We ran HISS on In5NiPd4 in P4/mmm and found that its calculated E_g is 0.00 eV.